Computed values

Calculations on monoclinic InLaAu2Zn2 [C2/m, no. 12] with LDA yield a density of states within about 0.2 eV of the Fermi energy of 0.508 states/eV per atom.

Calculations on rhombohedral Ta3VCrN5 [R3m, no. 160] with r²SCAN yield a density of states within about 0.2 eV of the Fermi energy of 0.366 states/eV per atom, a degree of spin polarisation around EF of 13.25 % and a maximum spin magnetic moment on a single atom of 2.466 μB.

With r²SCAN, we obtain for PdPtNiTe6 [P312] a density of states within about 0.2 eV of the Fermi energy of 0.429 states/eV per atom.

Calculations on Hf2TiRu [P4/mmm] (+0.75% biaxial strain in the (001) plane) with PBEsol yield a density of states within about 0.2 eV of the Fermi energy of 1.357 states/eV per atom, an average electron speed at the Fermi level of 2.877 10⁵ m/s, a strain-induced change in total energy of 1.035 meV atom⁻¹ and an average in-plane normal stress (+ tensile, − compressive) of 1.650 GPa.

Calculations on tetragonal TiTa4Cr5 [P4/mmm, no. 123] with LDA yield a density of states within about 0.2 eV of the Fermi energy of 1.259 states/eV per atom.

Calculations on cubic V3IrN [Pm-3m, no. 221] with LDA yield a density of states within about 0.2 eV of the Fermi energy of 0.780 states/eV per atom.

With LDA, we obtain for orthorhombic ScSe3 [Cmcm, no. 63] (-2.4% strain applied along the [010] axis) a density of states within about 0.2 eV of the Fermi energy of 0.214 states/eV per atom.

Calculations on rhombohedral Ag3Cu2NiSn2 [R3m, no. 160] (external pressure of 16 GPa) with LDA yield a density of states within about 0.2 eV of the Fermi energy of 0.298 states/eV per atom.

Calculations on monoclinic In2AlP3 [C2/m, no. 12] ((001) plane strained biaxially by +2.25%, remaining dimensions unchanged) with LDA yield a density of states within about 0.2 eV of the Fermi energy of 0.332 states/eV per atom.

Calculations on orthorhombic BaCu2O3 [Cmmm, no. 65] (biaxial ε∥ = +1%, (001) plane) with PBEsol yield a density of states within about 0.2 eV of the Fermi energy of 0.310 states/eV per atom, a strain-induced change in total energy of 2.551 meV atom⁻¹ and an average in-plane normal stress (+ tensile, − compressive) of 3.128 GPa.

Calculations on rhombohedral As4Te3 [R-3m, no. 166] ((0001) plane strained biaxially by +1.6%, remaining dimensions unchanged) with PBEsol yield a density of states within about 0.2 eV of the Fermi energy of 0.096 states/eV per atom, a strain-induced change in total energy of 5.447 meV atom⁻¹ and an average in-plane normal stress (+ tensile, − compressive) of 2.165 GPa.

Calculations on tetragonal LaAgGa2Al [I-4m2, no. 119] with BEEF-vdW yield a density of states within about 0.2 eV of the Fermi energy of 0.282 states/eV per atom.

With PBEsol, we obtain for orthorhombic MnIrZn4 [Immm, no. 71] (remark: not the ground state) a density of states within about 0.2 eV of the Fermi energy of 0.487 states/eV per atom, a degree of spin polarisation around EF of -43.07 %, a G_VRH of 72.96 GPa, a Young's modulus (Voigt–Reuss–Hill average) of 188.3 GPa, a maximum spin magnetic moment on a single atom of 3.525 μB and a Voigt-Reuss-Hill Poisson ratio ν_VRH of 0.290.

With LDA, we obtain for tetragonal NbCo4Al5 [P4/mmm, no. 123] a density of states within about 0.2 eV of the Fermi energy of 0.532 states/eV per atom.

Calculations on orthorhombic TiZr2C2 [Immm, no. 71] ((001) plane strained biaxially by +3%, remaining dimensions unchanged) with LDA yield a density of states within about 0.2 eV of the Fermi energy of 0.529 states/eV per atom.

With OFR2, we obtain for tetragonal Zn3N2 [I4/mmm, no. 139] (in the Mn3N2 lattice) a density of states within about 0.2 eV of the Fermi energy of 0.255 states/eV per atom.

Calculations on hexagonal TiFeGe [P6_3/mmc, no. 194] with PBEsol+SOC yield a density of states within about 0.2 eV of the Fermi energy of 0.879 states/eV per atom.

With PBEsol, we obtain for orthorhombic FeNi5 [Cmmm, no. 65] (+3% strain applied along the [001] axis) a density of states within about 0.2 eV of the Fermi energy of 0.969 states/eV per atom, a degree of spin polarisation around EF of -66.53 %, a maximum spin magnetic moment on a single atom of 2.777 μB, a strain-induced change in total energy of 5.375 meV atom⁻¹ and a uniaxial stress (tension positive) of 5.655 GPa.

Calculations on tetragonal TaTi [P4/nmm, no. 129] (biaxial ε∥ = +3%, (100) plane) with BEEF-vdW yield a density of states within about 0.2 eV of the Fermi energy of 1.994 states/eV per atom, an average electron speed at the Fermi level of 3.002 10⁵ m/s, a strain-induced change in total energy of 13.44 meV atom⁻¹ and an average in-plane normal stress (+ tensile, − compressive) of 3.616 GPa.

With optB88-vdW, we obtain for orthorhombic AgF2 [Cmce, no. 64] a density of states within about 0.2 eV of the Fermi energy of 0.584 states/eV per atom.

With PBEsol, we obtain for In3GaS4Te2 [Cm] (remark: doubtful: the average over energy may be far from the value at the Fermi level itself, and can even change the other way) a density of states within about 0.2 eV of the Fermi energy of 0.084 states/eV per atom.

With HSEsol, we obtain for tetragonal HfAg [P4/nmm, no. 129] a density of states within about 0.2 eV of the Fermi energy of 0.413 states/eV per atom and an average electron speed at the Fermi level of 5.867 10⁵ m/s.

With TM, we obtain for orthorhombic ZrTaN2 [Pmma, no. 51] (in the TaNbN2 lattice) a density of states within about 0.2 eV of the Fermi energy of 0.342 states/eV per atom.

With mBEEF, we obtain for cubic LaTiO3 (external pressure of 8 GPa) a density of states within about 0.2 eV of the Fermi energy of 0.412 states/eV per atom.